Simulation summary

When the nickel metasilicate (100) surface (C2/c) is calculated with r²SCAN+U, the surface formation energy is 1.30 J/m^2.

When the Cu18Sc17TiO36 (10-10) surface (P-3m1) is calculated with r2SCAN, the surface formation energy is 0.92 J/m^2.

We ran r²SCAN+rVV10 on the Au3Ga(NO2)4(NO3)16 (01-1) surface (P-1) and found that its surface formation energy is 0.22 J/m^2.

We ran r²SCAN+rVV10 on the orthorhombic iridium monosilicide (011) surface and found that its surface formation energy is 1.98 J/m^2.

When the Zr5Sb3Se (30-34) surface (P63/mcm) is calculated with r2SCAN, the surface formation energy is 0.98 J/m^2.

We ran r2SCAN on the Ag7Al3 (310) surface (C2/m) and found that its surface formation energy is 1.01 J/m^2.

When the (100) surface of Li4Ni3Ti5O16 (Cm) is calculated with r²SCAN+U+rVV10 (remark: may be polar), the surface formation energy is 1.02 J/m^2.

We ran r2SCAN on the Sc2NbB6 (30-32) surface (P6/mmm) and found that its surface formation energy is 3.11 J/m^2.

When the (010) surface of ZrTi2Bi (Cmcm) is calculated with r2SCAN, the surface formation energy is 1.04 J/m^2.

We ran r2SCAN on the Ba4Bi3 (110) surface (I-43d) and found that its surface formation energy is 0.44 J/m^2.

When the AgSi29N40 (010) surface (P1) is calculated with r2SCAN, the surface formation energy is 2.14 J/m^2.

When the Ag2HgGeSe2S2 (010) surface (Pmn21) is calculated with r2SCAN, the surface formation energy is 0.15 J/m^2.

We ran r2SCAN on the (01-18) surface of Mn3Fe3Si2 (R3m) and found that its surface formation energy is 1.91 J/m^2.

We ran r²SCAN+rVV10 on the (001) surface of Bi4TeS5 (C2/m) and found that its surface formation energy is 0.24 J/m^2.

We ran RPBE on the (001) surface of MoPt2 (Immm) and found that its surface formation energy is 2.03 J/m^2.

We ran r²SCAN+rVV10 on the (0001) surface of Ti2AsPo2 (R-3m) and found that its surface formation energy is 0.19 J/m^2.

We ran r2SCAN on the HfTi5N5 (10-1) surface (Cm) and found that its surface formation energy is 1.70 J/m^2.

We ran r²SCAN+rVV10 on the Sr2NbMoO6 (11-2) surface (C2/m) and found that its surface formation energy is 1.68 J/m^2.

We ran r2SCAN on the (001) surface of TiV2Mo3B4 (Amm2) and found that its surface formation energy is 3.86 J/m^2.

We ran r2SCAN on the clinopyroxene CaNiGe2O6 (11-1) surface and found that its surface formation energy is 1.13 J/m^2.

When the (001) surface of Ti4InN (C2/m) is calculated with r2SCAN, the surface formation energy is 1.86 J/m^2.

When the Tl3ErSe3 (100) surface (P21/m) is calculated with r2SCAN, the surface formation energy is 0.12 J/m^2.

When the (01-1) surface of La12Ga20O47Se (P1) is calculated with r2SCAN, the surface formation energy is 1.15 J/m^2.

When the CdSnGeAsP (01-2) surface (P1) is calculated with r2SCAN, the surface formation energy is 0.50 J/m^2.